r2SCAN+rVV10 run on Sr4BiNTe (space group I4mm) finished: square root of the per-axis mean-square displacement (MSD) of Sr at 298 K = 0.111 Å, square root of the per-axis mean-square displacement (MSD) of Bi at 298 K = 0.101 Å, square root of the per-axis mean-square displacement (MSD) of N at 298 K = 0.101 Å, square root of the per-axis mean-square displacement (MSD) of Te at 298 K = 0.108 Å
r²SCAN run on Ba2Zn2SbAsF2 (space group P4mm) finished: square root of the per-axis mean-square displacement (MSD) of Ba at 298 K = 0.105 Å, square root of the per-axis mean-square displacement (MSD) of Zn at 298 K = 0.122 Å, square root of the per-axis mean-square displacement (MSD) of Sb at 298 K = 0.105 Å, square root of the per-axis mean-square displacement (MSD) of As at 298 K = 0.108 Å, square root of the per-axis mean-square displacement (MSD) of F at 298 K = 0.117 Å
r²SCAN run on Ca3IrN3 (space group Cmcm) finished: square root of the per-axis mean-square displacement (MSD) of Ca at 298 K = 0.081 Å, square root of the per-axis mean-square displacement (MSD) of Ir at 298 K = 0.066 Å, square root of the per-axis mean-square displacement (MSD) of N at 298 K = 0.084 Å
r²SCAN run on V3S (space group P42/nbc) finished: square root of the per-axis mean-square displacement (MSD) of V at 298 K = 0.064 Å, square root of the per-axis mean-square displacement (MSD) of S at 298 K = 0.068 Å
r²SCAN run on Tm2OS2 (space group P21/c) finished: square root of the per-axis mean-square displacement (MSD) of Tm at 298 K = 0.074 Å, square root of the per-axis mean-square displacement (MSD) of O at 298 K = 0.076 Å, square root of the per-axis mean-square displacement (MSD) of S at 298 K = 0.082 Å
r²SCAN run on Sr4GeN4 (space group P21/c) finished: square root of the per-axis mean-square displacement (MSD) of Sr at 298 K = 0.092 Å, square root of the per-axis mean-square displacement (MSD) of Ge at 298 K = 0.074 Å, square root of the per-axis mean-square displacement (MSD) of N at 298 K = 0.097 Å
r²SCAN run on Ca7H12Cl2 (space group P-6) finished: square root of the per-axis mean-square displacement (MSD) of Ca at 298 K = 0.090 Å, square root of the per-axis mean-square displacement (MSD) of H at 298 K = 0.154 Å, square root of the per-axis mean-square displacement (MSD) of Cl at 298 K = 0.099 Å
r²SCAN run on CuInF6 (space group R-3) finished: square root of the per-axis mean-square displacement (MSD) of Cu at 298 K = 0.076 Å, square root of the per-axis mean-square displacement (MSD) of In at 298 K = 0.081 Å, square root of the per-axis mean-square displacement (MSD) of F at 298 K = 0.110 Å
r²SCAN run on Ca2Sn (space group Pnma) finished: square root of the per-axis mean-square displacement (MSD) of Ca at 298 K = 0.126 Å, square root of the per-axis mean-square displacement (MSD) of Sn at 298 K = 0.114 Å
r²SCAN run on rutile-type PdF2 finished: square root of the per-axis mean-square displacement (MSD) of Pd at 298 K = 0.084 Å, square root of the per-axis mean-square displacement (MSD) of F at 298 K = 0.122 Å
r2SCAN+rVV10 run on TlSbTe2 (space group R-3m) finished: square root of the per-axis mean-square displacement (MSD) of Tl at 298 K = 0.149 Å, square root of the per-axis mean-square displacement (MSD) of Sb at 298 K = 0.129 Å, square root of the per-axis mean-square displacement (MSD) of Te at 298 K = 0.106 Å
r²SCAN run on SrRu2O6 (space group P-31m) finished: square root of the per-axis mean-square displacement (MSD) of Sr at 298 K = 0.091 Å, square root of the per-axis mean-square displacement (MSD) of Ru at 298 K = 0.071 Å, square root of the per-axis mean-square displacement (MSD) of O at 298 K = 0.093 Å
r²SCAN run on Ti2Bi (space group I4/mmm) finished: square root of the per-axis mean-square displacement (MSD) of Ti at 298 K = 0.088 Å, square root of the per-axis mean-square displacement (MSD) of Bi at 298 K = 0.082 Å
r²SCAN run on τ-Ti3Co20B6 finished: square root of the per-axis mean-square displacement (MSD) of Ti at 298 K = 0.067 Å, square root of the per-axis mean-square displacement (MSD) of Co at 298 K = 0.060 Å, square root of the per-axis mean-square displacement (MSD) of B at 298 K = 0.072 Å
r2SCAN+U run on AgNiAlF6 (space group P-31c) finished: square root of the per-axis mean-square displacement (MSD) of Ag at 298 K = 0.122 Å, square root of the per-axis mean-square displacement (MSD) of Ni at 298 K = 0.102 Å, square root of the per-axis mean-square displacement (MSD) of Al at 298 K = 0.100 Å, square root of the per-axis mean-square displacement (MSD) of F at 298 K = 0.124 Å
r²SCAN run on ramsdellite TiO2 (space group Pnma) finished: square root of the per-axis mean-square displacement (MSD) of Ti at 298 K = 0.077 Å, square root of the per-axis mean-square displacement (MSD) of O at 298 K = 0.076 Å